Computed values

Calculations on BeGeP2 (Fdd2) with HSE06 hybrid DFT yield an a-axis lattice constant of 7.310 Å, a b lattice parameter of 7.312 Å, a c lattice constant of 10.37 Å, a density of 3.441 g cm⁻³, a nearest-neighbor distance averaged over all atoms of 2.205 Å and an average distance between Be and its 4 nearest neighbours of 2.166 Å. With r2SCAN meta-GGA, we obtain for a lead substitutional on aluminum in Ba2Al (I4/mmm) (site fraction 1/9) an a-axis lattice constant of 4.273 Å, a c lattice constant of 15.15 Å, a ⟨d⟩ from the doped site to its 8 NNs of 3.596 Å and an atomic volume change ΔΩ/Ω_0 of 1.313 %. With rVV10, we obtain for TiSnSSe3 (P3m1) a density of states within about 0.4 eV of the Fermi energy of 0.302 states/eV per atom. With DFT (PBEsol), we obtain for Nb8ReWMo2 (C2/m) a ΔH_f of -0.13 eV per atom.